formula	space group	case	theory	remark	result
ZrGe3O8	Immm	-	DFT-r2SCAN	-	reciprocal of the direction-averaged inverse hole effective mass 1.570 m₀
Zn5Se4Te	I-4m2, no. 119	-	AM05	-	reciprocal of the direction-averaged inverse hole effective mass 0.248 m₀
Mg2SnSiN4	I-4, no. 82	under biaxial strain of -3% in the (001) plane	DFT-PBEsol	-	reciprocal of the direction-averaged inverse hole effective mass 1.311 m₀; E_strained − E_unstrained 11.35 meV atom⁻¹; average in-plane stress (tensile positive) -5.133 GPa
LaYO3	P3m1, no. 156	under biaxial strain of -1.2% in the (0001) plane	TPSS	doubtful	reciprocal of the direction-averaged inverse hole effective mass 1.139 m₀
WMoTe4	Pmmn, no. 59	+1.5% uniaxial deformation along [001]	rVV10	-	reciprocal of the direction-averaged inverse hole effective mass 1.355 m₀; E_strained − E_unstrained 1.948 meV atom⁻¹; applied uniaxial stress (σ > 0 for tension) 1.548 GPa
elpasolite Cs2AgSbCl6	-	-	DFT-PBEsol	-	reciprocal of the direction-averaged inverse hole effective mass 0.365 m₀
Sr2ZrPbO6	P4/mmm	-	DFT-PBE	doubtful	reciprocal of the direction-averaged inverse hole effective mass 1.047 m₀
AgPO3	R3m	-	PBEsol+D3	-	reciprocal of the direction-averaged inverse hole effective mass 2.539 m₀
SrCaHf2O6	I-42m	-2.4% biaxial strain in the (001) plane	DFT-r2SCAN	doubtful	reciprocal of the direction-averaged inverse hole effective mass 0.844 m₀
La4Y2O9	R3	+1% biaxial strain in the (0001) plane	DFT-r2SCAN	doubtful	reciprocal of the direction-averaged inverse hole effective mass 1.387 m₀
Pb4SSeTe2	Pmm2	+0.8% biaxial strain in the (001) plane	optB86b-vdW	-	reciprocal of the direction-averaged inverse hole effective mass 0.132 m₀
Pb2HfSnO6	I4mm, no. 107	-	DFT (LDA)	-	reciprocal of the direction-averaged inverse hole effective mass 0.646 m₀